formula & symmetry & system & functional & result \\
\hline
LaRuIn4 & Pmma & - & r²SCAN & density of states within about 0.4 eV of the Fermi level 0.437 states/eV per atom \\
CdP$_2$Sn chalcopyrite & - & tungsten incorporated on the tin sublattice, 1 of 8 replaced & HSE06 & substitution energy 1.8 eV \\